First-principles data

r2SCAN+D3(BJ) gives ReLi2Cl6 (R-3) (remark: doubtful) a hole conductivity effective mass (directional harmonic mean) of 2.224 m0.

optPBE-vdW predicts that Sr3Ba3Se2Te4 (C2) has an E_f of -1.94 eV atom⁻¹.

WC gives MoHgO4 (C2/c) (+2.4% [100] uniaxial strain) a strain energy per atom of 3.134 meV/atom and a longitudinal stress in uniaxial tension (+) or compression (−) of 3.189 GPa.

DFT-LDA predicts that Al3CuNbTi (R3m) has a mean atomic volume of 14.4 A^3/atom.

DFT (PBEsol) gives CuV2S4 (Imm2) a min. optical phonon freq. at Γ (imag. as negative) of 68.99 cm⁻¹.

DFT (PBEsol) gives Ba2ZnWSe6 (Fm-3m) a mean atomic volume of 25.3 A^3/atom.

optB88-vdW predicts that RuLaBa2O6 (R-3) (+2% [11-20] uniaxial strain) (remark: not the ground state) has a net spin moment of 0.30 μB per atom.

r2SCAN meta-GGA gives HfPb2Se4 (I4/mmm) (remark: doubtful) an average electron effective mass of 0.25 m0.